Computed values

BaSr2AlO4F (space group I4/mcm), -2.4% biaxial (110) strain at constant perpendicular cell length | GGA-PBEsol | hole mass (harmonic mean over directions): 1.737 m_e | energy relative to the unstrained cell: 13.67 meV/atom | mean in-plane stress, positive in tension: -6.655 GPa